Computed values

Calculations on P_C in cubic Mn3ZnC (No. 221) (25% P doping) with v2-sregTM yield a DOS within ~0.4 eV of E_F of 0.759 states/eV per atom, a spin polarization near E_F of -38.46 %, a net magnetic moment of the simulation cell (spin only) of 27.09 μB and a largest local spin magnetic moment μ_spin of 2.444 μB.

Calculations on triclinic Au5Cu2InSn8 (No. 2) with r²SCAN yield a unit-cell parameter a of 4.353 Å, a cell parameter along the b axis of 7.627 Å and a c-axis lattice parameter of 11.69 Å.